Calculated properties

| Crystal | Space group | Case | Theory | Remark | Result |
|---|---|---|---|---|---|
| Rh2Si | Pnma | missing Si atom | r2SCAN | this method missed its lab check on diffusion in compounds; a lower path may exist | migration energy along the b axis 2.92 eV; Qb (formation plus migration), stoichiometric composition at 300 °C 4.35 eV; c-axis migration barrier 3.16 eV; activation energy for diffusion along c (formation + migration), stoichiometric crystal at 300 °C 4.59 eV |
| amorphous InGaZnO4 with 6.9 OH/nm² | - | reaction O-H* + O-Zr(NMe2)3* → (O)2Zr(NMe2)2* + HNMe2 (later ligand exchange; following O-H* + Zr(NMe2)4 → O-Zr(NMe2)3* + HNMe2; the grafted Zr is bonded to one O and one OH of the surface), 1.16 nm² cell | RPBE//r²SCAN+rVV10 | not checked against measurements; may be largely strain; one patch of a glass that a learned potential made; other bonds change too | reaction energy to the separated products -0.78 eV; energy of reaction to the adsorbed products (desorption not included) -0.90 eV; desorption energy E_des (gaseous product) 0.12 eV |